Calculated properties

| Compound | System | Theory | Remark | Result |
|---|---|---|---|---|
| amorphous Si2N2O with 1.7 NH2, 3.4 OH and 3.4 NH per nm² | recoil ejection of OH from the surface, OH launched as a whole along the outward normal, its O having 1 bond to surface Si and lying 1.02 Å below the outermost atom, 1.18 nm² surface cell, T = 0 K | DFT-r2SCAN | a learned potential made the glass | length of its O-Si bond to the surface (before the kick) 1.62 Å; O-H bond length within the group (before the kick) 0.98 Å; total Bader charge of the group (before the kick) -0.82 e; Bader charge of the kicked O (before the kick) -1.49 e; mean Bader charge of the Si bonded to it (before the kick) 3.14 e |
| 4H-SiC(0001), with one OH on each top Si atom | recoil ejection of OH from the surface, kick along the outward normal to the group OH as a whole, which has 1 O-Si bond to the surface and whose O lies 0.41 Å below the highest atom, 0.98 nm² cell at 0 K | DFT-r2SCAN | - | length of its O-Si bond to the surface (before the kick) 1.66 Å; O-H bond length within the group (before the kick) 0.97 Å; total Bader charge of the group (before the kick) -0.80 e; Bader charge of the kicked O (before the kick) -1.47 e |
| Si0.5Ge0.5(100), with OH on each dimer's Si and H on its Ge, on alternate sides of the row | recoil ejection of OH from the surface, kick along the outward normal to the group OH as a whole, which has 1 O-Si bond to the surface and whose O lies 0.57 Å below the highest atom, 1.22 nm² cell at 0 K | DFT-r2SCAN | - | length of its O-Si bond to the surface (before the kick) 1.66 Å; O-H bond length within the group (before the kick) 0.96 Å; total Bader charge of the group (before the kick) -0.80 e; Bader charge of the kicked O (before the kick) -1.46 e |